First-principles data

When Bi2AuPd8 [Imm2] is calculated with r2SCAN, the plasma energy ħω_p is 3.64 eV, the root mean square (RMS) electron velocity on the Fermi surface is 3.98 ×10⁵ m/s, the λ × ρ0 is 16.9 ×10⁻¹⁶ Ω m², the minimum plasma energy ħω_p is 3.35 eV, the largest principal value of ωp is 3.82 eV and the ρλ along the most favorable axis is 15.4 ×10⁻¹⁶ Ω m². We ran r2SCAN on CuPt4Mg2Si3 [P-4m2] and found that its absorption cross section per particle volume (C_abs/V) for a small sphere immersed in water, 400 to 700 nm is 21 μm²/μm³ and its absorption cross section per particle volume (C_abs/V) for a small sphere immersed in water, 700 to 1350 nm is 4.4 μm²/μm³.